First-principles data

Bi8As8O23 (space group P1, No. 1)
functional: r²SCAN+rVV10
ρ_calc: 7.39 g/cm^3
formation energy with respect to competing phases: 27 meV/atom
cohesive energy: 4.18 eV per atom

LaPb7 (space group P4/mmm, No. 123)
functional: DFT-r2SCAN
ρ_calc: 10.71 g/cm^3
formation energy with respect to competing phases: 47 meV/atom
cohesive energy: 3.18 eV per atom
density of states at the Fermi energy: 0.59 per eV per atom

KCu32Ag6 (space group P-3m1, No. 164)
functional: DFT-r2SCAN
ρ_calc: 8.16 g/cm^3
formation energy with respect to competing phases: 55 meV/atom
cohesive energy: 3.60 eV per atom
density of states at the Fermi energy: 0.28 per eV per atom

Na3Ni2O6 (space group C2/m, No. 12)
functional: DFT-r2SCAN
ρ_calc: 3.98 g/cm^3
cohesive energy: 3.88 eV per atom
density of states at the Fermi energy: 0.287 per eV per atom

Co3Ga2Ge2 (space group Cmmm)
functional: DFT-r2SCAN
ρ_calc: 8.48 g/cm^3
formation energy with respect to competing phases: 117 meV/atom
cohesive energy: 3.98 eV per atom
density of states at the Fermi energy: 0.33 per eV per atom

K3W4O12 (space group Im-3m, No. 229)
functional: DFT-r2SCAN
ρ_calc: 7.36 g/cm^3
formation energy with respect to competing phases: 10 meV/atom
cohesive energy: 5.95 eV per atom
density of states at the Fermi energy: 0.18 per eV per atom

Ti13S24 (space group P-1, No. 2)
functional: DFT-r2SCAN
ρ_calc: 3.24 g/cm^3
formation energy with respect to competing phases: 0 meV/atom
cohesive energy: 5.10 eV per atom
density of states at the Fermi energy: 0.40 per eV per atom

Rb2SrTaO3N (space group Pc, No. 7)
functional: r²SCAN+rVV10
ρ_calc: 6.18 g/cm^3
cohesive energy: 5.35 eV per atom

Sc2Te2Se (space group Fddd, No. 70)
functional: r²SCAN+rVV10
ρ_calc: 5.08 g/cm^3
formation energy with respect to competing phases: 11 meV/atom
cohesive energy: 4.82 eV per atom

Na2GeO3 (space group P31, No. 144)
functional: DFT-r2SCAN
ρ_calc: 3.32 g/cm^3
formation energy with respect to competing phases: 65 meV/atom
cohesive energy: 4.29 eV per atom
experiment: Na2GeO3 (orthorhombic, Cmc21): density = 3.31 g/cm³

Cs3HfMo2(SO4)6 (space group P3, No. 143)
functional: r²SCAN+U
ρ_calc: 3.80 g/cm^3

LiTiVO4 (space group Imma, No. 74)
functional: DFT-r2SCAN
ρ_calc: 3.91 g/cm^3
cohesive energy: 6.08 eV per atom

MgZnZrSiN4 (space group Pc, No. 7)
functional: DFT-r2SCAN
ρ_calc: 4.55 g/cm^3
formation energy with respect to competing phases: 102 meV/atom
cohesive energy: 5.27 eV per atom

AcRh2Ge (space group Cmcm)
functional: DFT-r2SCAN
ρ_calc: 10.21 g/cm^3
formation energy with respect to competing phases: -37 meV/atom
cohesive energy: 5.45 eV per atom
density of states at the Fermi energy: 0.39 per eV per atom

Ti3Ag2Al4 (space group I4/mmm, No. 139)
functional: DFT-r2SCAN
ρ_calc: 5.33 g/cm^3
formation energy with respect to competing phases: 29 meV/atom
cohesive energy: 4.12 eV per atom
density of states at the Fermi energy: 0.54 per eV per atom

Zn4Ti3Ge3O16 (space group R32, No. 155)
functional: DFT-r2SCAN
ρ_calc: 5.11 g/cm^3
formation energy with respect to competing phases: 16 meV/atom
cohesive energy: 5.25 eV per atom

Zn2Al2S5 (space group I-4m2, No. 119)
functional: DFT-r2SCAN
ρ_calc: 2.98 g/cm^3
formation energy with respect to competing phases: 103 meV/atom
cohesive energy: 3.81 eV per atom

FeAlO3 (space group C2/m, No. 12)
functional: r²SCAN+U
ρ_calc: 4.30 g/cm^3
formation energy with respect to competing phases: 63 meV/atom

TaCo8 (space group P-31m, No. 162)
functional: DFT-r2SCAN
ρ_calc: 10.36 g/cm^3
formation energy with respect to competing phases: 96 meV/atom
cohesive energy: 5.00 eV per atom
density of states at the Fermi energy: 0.78 per eV per atom

Ra2TeO5 (space group Pnma, No. 62)
functional: DFT-PBEsol
ρ_calc: 8.47 g/cm^3
formation energy with respect to competing phases: -17 meV/atom

CaNi4O8 (space group P63/mmc)
functional: r²SCAN+U+rVV10
ρ_calc: 4.37 g/cm^3
formation energy with respect to competing phases: 46 meV/atom

Cr2ZrTe4 (space group Cm, No. 8)
functional: r²SCAN+rVV10
ρ_calc: 6.40 g/cm^3
formation energy with respect to competing phases: 36 meV/atom
cohesive energy: 4.00 eV per atom
density of states at the Fermi energy: 0.37 per eV per atom

α-Na2MoO4
functional: DFT-r2SCAN
ρ_calc: 3.67 g/cm^3
formation energy with respect to competing phases: -103 meV/atom
cohesive energy: 4.97 eV per atom
experiment: density = 3.5 g/cm³

Mg4W3Mo2N10H2 (space group P63/mmc, No. 194)
functional: r²SCAN+rVV10
ρ_calc: 8.42 g/cm^3
formation energy with respect to competing phases: 2 meV/atom
cohesive energy: 5.62 eV per atom